r²SCAN predicts that Sc5Mg2Ni2Rh (No. 127) has a compression modulus of 85 GPa.
r²SCAN gives Ca4RhAu (No. 15) an elastic stiffness C11 of 66.6 GPa, an elastic stiffness C12 of 15.9 GPa, an elastic stiffness C13 of 21.9 GPa, an elastic stiffness C22 of 62.9 GPa, an elastic stiffness C23 of 22.9 GPa and an elastic stiffness C33 of 70.2 GPa.
r²SCAN+U+rVV10 gives MoBr2Cl2 (No. 12) a DOS effective mass md* of the conduction band of 6.3 m₀, an effective density of states in the conduction band at room temperature of 4e+20 per cm³, an energy separation to the next conduction band of the same spin of 0.07 eV, an effective hole mass of 6.2 m₀, a mh* (DOS) of 7.4 m₀ and an effective density of states for holes at room temperature of 5.1e+20 per cm³.
HSE gives Na2LiAcBr6 (No. 146) a calculated VBM–CBM gap of 5.78 eV.
r²SCAN predicts that Hf3Mn2Co7 (No. 166) has a m(Mn) of 3.10 μB.
r²SCAN+U gives CsRbMnF5 (No. 47) an average volume per atom of 20.2 Å³/atom.
r²SCAN predicts that Ti10Sn3Sb3 (P-62m) has a Curie temperature TC of 70 K, a mean-field critical temperature of 101 K, a ΘCW of 101 K and a spin-wave bandwidth of 106 meV.
HSE gives NdSF (P4/nmm) (remark: 4f levels left out) a calculated VBM–CBM gap of 2.15 eV. Experiment gives it an optical gap of 2.6 eV (tetragonal, PbFCl type, diffuse reflectance).
r²SCAN predicts that KCu(CO3)2 (No. 148) has a Cu quadrupolar coupling magnitude of 2.21 MHz, a highest-frequency Cu NQR line of 1.11 MHz, a main component Vzz of the EFG tensor at C of 2.89 ×10²¹ V/m², a η of the EFG at C of 0.00, a main component Vzz of the EFG tensor at O of 11.7 ×10²¹ V/m² and a η of the EFG at O of 0.84.
HSE predicts that Sr4CoNbO8 (No. 65) has a calculated Eg (direct) of 3.64 eV and a calculated fundamental gap including spin–orbit effects of 3.62 eV.
r²SCAN shifted to the HSE06 gap gives Na3Pb2NbS6 (C2/m) a calculated absorption edge offset above Eg of 0.10 eV, an absorption threshold for vertical transitions at α = 10 μm⁻¹ of 1.36 eV and a photovoltaic efficiency limit of a 0.5 μm film from direct optical transitions of 30.0 %.
r²SCAN predicts that ordered Zr0.25Ti0.75N (No. 65) has a compression modulus of 282 GPa.
r²SCAN predicts that Hf3CuGa3 (No. 12) has an electronic DOS at the Fermi energy of 0.62 per eV per atom.
r²SCAN gives NaNb3O8 (No. 59) an average atomic basin volume of sodium from Bader analysis of 9.6 Å3, an average atomic basin volume of niobium from Bader analysis of 9.7 Å3 and an average atomic basin volume of oxygen from Bader analysis of 16.3 Å3.
r²SCAN predicts that FeCoIrAl (F-43m) has a first-neighbor distance r(Co–Al) of 2.54 Å, a first-neighbor distance r(Fe–Co) of 2.54 Å and a first-neighbor distance r(Fe–Ir) of 2.54 Å.
r²SCAN gives Gd3Au7Sn3 (P63/m) a first-neighbor distance r(Au–Sn) of 2.77 Å and a first-neighbor distance r(Gd–Au) of 2.98 Å.